Simulation summary

HSE06 gives tetragonal Au$_2$HgGeTe$_4$ in I$\bar{4}$2m (+0.5% [100] uniaxial strain) a volume per atom of 31.6 Å³ per atom.
PBEsol gives rhombohedral Al$_7$P$_3$As$_4$ in R3m an ε$_s$ of 11.1.